1. rs-Al0.67Sc0.33N with 16.7 cation% Ga, stress-free, one quasi-random Al24Sc16Ga8N48 cell: r²SCAN+rVV10 (remark: this method missed its lab check) energy relative to the wurtzite phase 175.6 meV per formula unit
2. layered hexagonal AlN alloyed with Nd (25% of the cation sublattice), flat layers imposed, stress-free, one quasi-random Al36Nd12N48 cell: r²SCAN+rVV10 (remark: not checked against measurements) energy relative to the wurtzite phase 319.2 meV per formula unit
3. Al0.75Sc0.25N constrained to the flat-layered hexagonal structure and containing 6.25% Be on a cation basis plus compensating V_N on 2.08% of the N sublattice, stress-free, one quasi-random Al33Sc12Be3N47 cell: DFT (LDA) (remark: not checked against measurements) energy relative to the wurtzite phase 73.5 meV per formula unit
4. rs-AlN with 4.17 cation% Lu, stress-free, one quasi-random Al46Lu2N48 cell: DFT-PBEsol (remark: the same calculation in r2SCAN+rVV10 missed its lab check) energy relative to the wurtzite phase 217.9 meV per formula unit
5. sphalerite-structure AlN:(Mg,Ti) with 25 at.% Mg and 25 at.% Ti relative to all cations, stress-free, one quasi-random Al24Mg12Ti12N48 cell: r²SCAN+rVV10 (remark: not checked against measurements) energy relative to the wurtzite phase 84.4 meV per formula unit
6. sphalerite-structure Al0.67Sc0.33N:(Mg,Hf) with 2.08 at.% Mg and 2.08 at.% Hf relative to all cations, stress-free, one quasi-random Al30Sc16HfMgN48 cell: HSE06 on r²SCAN+rVV10 geometries (remark: not checked against measurements) energy relative to the wurtzite phase 121.0 meV per formula unit
7. Gd-doped zinc-blende GaN (4.17% of cations replaced), stress-free, one quasi-random Ga46Gd2N48 cell: DFT (r2SCAN) (remark: not checked against measurements) energy relative to the wurtzite phase 20.1 meV per formula unit
8. ZB Al0.67Sc0.33N:Ca,O (8.33% of cations replaced by Ca, 8.33% of anions by O), stress-free, one quasi-random Al28Sc16Ca4N44O4 cell: DFT (LDA) (remark: not checked against measurements) energy relative to the wurtzite phase 139.7 meV per formula unit
9. rs-Al0.83Sc0.17N with 8.33 cation% La, stress-free, one quasi-random Al36Sc8La4N48 cell: r²SCAN+rVV10 (remark: this method missed its lab check) energy relative to the wurtzite phase 329.8 meV per formula unit
10. rs-Al0.67Sc0.33N with 12.5 cation% Lu, stress-free, one quasi-random Al26Sc16Lu6N48 cell: DFT (r2SCAN) (remark: the same calculation in r2SCAN+rVV10 missed its lab check) energy relative to the wurtzite phase 141.3 meV per formula unit
11. AlN:In (layered hexagonal, planarity enforced, 8.33% of cation sites, adjacent (0001) planes filled sequentially), stress-free, Al44In4N48 cell: DFT (LDA) (remark: not checked against measurements) energy relative to the wurtzite phase 240.6 meV per formula unit
12. rocksalt-structured GaN with 16.7% of its cation sites taken by Ca and 16.7% by Hf, stress-free, one quasi-random Ga32Ca8Hf8N48 cell: HSE06 on r²SCAN+rVV10 geometries (remark: the same calculation in r2SCAN+rVV10 missed its lab check) energy relative to the wurtzite phase 395.6 meV per formula unit
13. rs-Ga0.75Sc0.25N with 8.33 cation% Y, stress-free, one quasi-random Ga32Sc12Y4N48 cell: DFT (r2SCAN) (remark: the same calculation in r2SCAN+rVV10 missed its lab check) energy relative to the wurtzite phase 444.6 meV per formula unit
14. Sc-doped zinc-blende AlN (50% of cations replaced), stress-free, one quasi-random Al24Sc24N48 cell: DFT (LDA) (remark: not checked against measurements) energy relative to the wurtzite phase 176.1 meV per formula unit
15. layered hexagonal GaN alloyed with Er (41.7% of the cation sublattice), flat layers imposed, stress-free, one quasi-random Ga28Er20N48 cell: r²SCAN+rVV10 (remark: not checked against measurements) energy relative to the wurtzite phase 183.8 meV per formula unit
16. AlN constrained to the flat-layered hexagonal structure and containing 12.5% Be on a cation basis plus compensating V_N on 4.17% of the N sublattice, stress-free, one quasi-random Al42Be6N46 cell: HSE06 on r²SCAN+rVV10 geometries (remark: not checked against measurements) energy relative to the wurtzite phase 206.2 meV per formula unit
17. ZB AlN:Hf,C (4.17% of cations replaced by Hf, 4.17% of anions by C), stress-free, one quasi-random Al46Hf2C2N46 cell: HSE06 on r²SCAN+rVV10 geometries (remark: not checked against measurements) energy relative to the wurtzite phase 65.0 meV per formula unit
18. zinc blende Al0.83Sc0.17N with Gd on 16.7% of the cation sites, stress-free, one quasi-random Al32Sc8Gd8N48 cell: DFT (LDA) (remark: not checked against measurements) energy relative to the wurtzite phase 95.3 meV per formula unit
19. Sc-doped zinc-blende GaN (16.7% of cations replaced), stress-free, one quasi-random Ga40Sc8N48 cell: DFT-PBEsol (remark: not checked against measurements) energy relative to the wurtzite phase 39.6 meV per formula unit
20. La-doped zinc-blende Ga0.75Sc0.25N (16.7% of cations replaced), stress-free, one quasi-random Ga28Sc12La8N48 cell: r²SCAN+rVV10 (remark: not checked against measurements) energy relative to the wurtzite phase 48.7 meV per formula unit
21. hexagonal GaN (layered, basal planes fixed flat) with site occupancies of 2.08% Mg (cation) and 2.08% O (anion), stress-free, one quasi-random Ga47MgN47O cell: HSE06 on r²SCAN+rVV10 geometries (remark: not checked against measurements) energy relative to the wurtzite phase 468.5 meV per formula unit
22. sphalerite-structure GaN:(Sr,Sn) with 8.33 at.% Sr and 8.33 at.% Sn relative to all cations, stress-free, one quasi-random Ga40Sr4Sn4N48 cell: DFT (LDA) (remark: not checked against measurements) energy relative to the wurtzite phase 13.6 meV per formula unit
23. rs-Ga0.75Sc0.25N with 16.7 cation% Y, stress-free, one quasi-random Ga28Sc12Y8N48 cell: r²SCAN+rVV10 (remark: this method missed its lab check) energy relative to the wurtzite phase 280.6 meV per formula unit
24. rs-Al0.67Sc0.33N with 8.33 cation% In, stress-free, one quasi-random Al28Sc16In4N48 cell: DFT (LDA) (remark: the same calculation in r2SCAN+rVV10 missed its lab check) energy relative to the wurtzite phase 61.9 meV per formula unit